Computed values

With r2SCAN with spin-orbit coupling, we obtain for PoO4Te (space group Pca2_1) an overall uniaxial spin fraction at the conduction band minimum in r²SCAN of 99 % and a valley splitting energy at the top of the valence band with the r2SCAN meta-GGA of 57 meV.